DFT results

Within HSE06 ΔSCF on r2SCAN geometries, the S-vacancy pair (S(P)–V(In)) in zinc-blende InP (charge -2, atom: S with 3 In at 2.55 Å, part of the defect) (remark: such values missed their lab check, which had only other elements; one k-point can split like atoms by about 0.3 eV) is found to have a S 2p core-level shift with respect to S_P in the +1 charge state of -1.27 eV.

The Cl-H pair (Cl(S)–H(i)) in zinc-blende ZnS (charge 0, atom: S with 4 Zn at 2.31 to 2.33 Å, 2.9 Å from the defect) was studied in PBEsol ΔSCF on r2SCAN geometries (remark: such values missed their lab check, which had only other elements), where its ΔEB(S 2p) relative to the perfect crystal equals -0.14 eV.